When the reaction GeCl4(g) → GeCl3* + Cl* (dissociative adsorption) at two bonded surface atoms (bare Ge and bare Ge) on otherwise hydrogen-terminated Ge(110) surface (surface cell area 1.36 nm²) is calculated with r²SCAN+rVV10, the r(Ge-Ge), bond formed, in the product geometry is 2.50 angstrom and the Cl-Ge internuclear distance across the new bond in the optimized product structure is 2.20 angstrom. When the reaction Si-F + NH3 → Si-NH2 + HF of one molecule with one Si-F bond in fluorosilicate glass (SiOF) with 7% F (modelled as Si36F8O68) (at one 1.58 Å bond picked for a low product, with the attacked Si bonded to 1 F and 3 O, and the leaving F to 1 Si) is calculated with r²SCAN on r²SCAN+rVV10 geometries (remark: barely checked against measurements; the glass is a bond-switching model; probably about 0.2 eV too low, to judge by coupled cluster on molecules), the energy of the transition state with respect to the separated reactants (free molecule and glass) is 0.87 eV and the activation energy relative to the molecule's lowest-energy state next to the bond is 0.97 eV.